First-principles data

Within GGA-PBEsol, Cu6Y7Ca5Si6 [P-3m1, trigonal] is found to have an E_f of -0.5 eV atom⁻¹. BaMgHg [P4/nmm] was studied in anisotropic Eliashberg theory in PBEsol, where its superconducting transition temperature from anisotropic Eliashberg theory equals 0.3 K. BaI4 [Cm, monoclinic] was studied in r2SCAN+rVV10, where its magnetic moment equals 0.0 Bohr magnetons per atom. CrScB4 [Cmmm, orthorhombic] was studied in LDA, where its attenuation length at a wavelength of 30.4 nm from time-dependent DFT equals 11.6 nm, its attenuation length at a wavelength of 58.4 nm from time-dependent DFT equals 9.0 nm, its TDDFT reflectance at 30.4 nm equals 2.29 % and its TDDFT reflectance at 58.4 nm equals 27.0 %. Zn2PtCaGe [I4mm, tetragonal] was studied in r²SCAN, where its theoretical density equals 7.78 g cm⁻³, its decomposition energy (negative if stable) equals 34 meV/atom, its crystal binding energy relative to isolated atoms equals 3.54 eV atom⁻¹ and its D(EF) equals 0.42 per eV per atom. NH4GaH3Br [P63mc, hexagonal] was studied in r²SCAN, where its electric field gradient Vzz at the Ga site equals 28.15 10²¹ V/m², its asymmetry parameter of the electric field gradient at the gallium site equals 0.00, its ⁶⁹Ga NQR frequency equals 58.20 MHz and its CQ(⁶⁹Ga) equals 116.4 MHz. CuSi2P2 [Cm] was studied in r²SCAN, where its magnetic moment equals 0.0 Bohr magnetons per atom. HfSbTe [P4/nmm, tetragonal] was studied in r2SCAN+D4, where its width of the photon-energy range with indefinite permittivity equals 0.58 eV, its CIELAB chroma equals 5, its lightness L* equals 75, its color coordinate a* equals -5, its CIE b* equals 0.00 and its smallest principal plasma frequency ħω_p equals 1.43 eV. Within anisotropic Eliashberg theory in PBEsol, Ti2NbH2 [I4/mmm] is found to have a superconducting transition temperature from anisotropic Eliashberg theory of 10.5 K. AlV4GeC2 [Pmma, orthorhombic] was studied in r²SCAN, where its theoretical density equals 5.79 g cm⁻³, its decomposition energy (negative if stable) equals 5 meV/atom, its crystal binding energy relative to isolated atoms equals 5.73 eV atom⁻¹ and its D(EF) equals 0.46 per eV per atom. Within r²SCAN, LiZrOsSn [F-43m] is found to have an E_f of -0.4 eV atom⁻¹. Ta2LaLiO7 [I-4m2, tetragonal] was studied in DD-r2SCANH with spin-orbit coupling, where its smallest vertical gap relative to the band gap Eg, both from DD-r2SCANH equals 0.20 eV.